Calculated properties

1. rhombohedral MgPbC2O6 [No. 148]: LDA+U (remark: doubtful) effective mass of electrons 1.19 m_0
2. monoclinic HgCs2Br3Cl [No. 8]: HSE06 effective mass of electrons 0.37 m_0
3. tetragonal Cu2LuLaO2Se2 [No. 99]: TASK effective mass of electrons 0.31 m_0
4. trigonal RhLiCs2F6 [No. 164]: LDA (remark: doubtful) effective mass of electrons 6.03 m_0
5. In2SnSi3O11 [P1]: MS1 effective mass of electrons 0.50 m_0
6. rhombohedral Zn2CdBeSe4 [No. 160]: r2SCAN+D3(BJ)-ATM+SOC effective mass of electrons 0.15 m_0
7. monoclinic NaPS2 [No. 9]: r2SCAN effective mass of electrons 0.88 m_0
8. LiTiRuP [F-43m]: r2SCAN effective mass of electrons 0.66 m_0
9. monoclinic ordered ZnS0.75Te0.125Se0.125 [No. 6]: r2SCAN effective mass of electrons 0.18 m_0
10. monoclinic La3H3I2ClBr3 [No. 8]: HSE06+D3(BJ) effective mass of electrons 0.71 m_0
11. hexagonal CuAgRb2Te2 [No. 187]: r2SCAN effective mass of electrons 0.12 m_0
12. orthorhombic ZnCu2I2Cl2 [No. 35]: LDA (VWN) effective mass of electrons 0.24 m_0